Calculated properties

We ran transition-state theory on r2SCAN+rVV10 on the reaction HfCp2Me2 → Hf(C5H5)2Me* + Me* (HfCp2Me2 = bis(cyclopentadienyl)dimethylhafnium) at a full inhibitor layer of ethanol (bound by EtOH → C2H5O* + ½ H2; 6.7 per nm²), less one molecule per cell, on W (110), bare (1.48 nm² cell, gas at 10 Pa) (remark: not checked against measurements; an unconfirmed saddle; the reference layer relaxed to a lower form; with estimated vibrations) and found that its Arrhenius activation energy for reaction from the adsorbed state (250 °C) is 2.17 eV, its log10 of the attempt frequency for reaction from the adsorbed state in s⁻¹ at 250 °C is 10.0, its log10 of the surface reaction rate constant relative to the adsorbed state, k in s⁻¹, T = 250 °C is -10.9 and its base-10 logarithm of the per-site forward rate in s⁻¹ at 250 °C, assuming no reverse reaction is -18.9.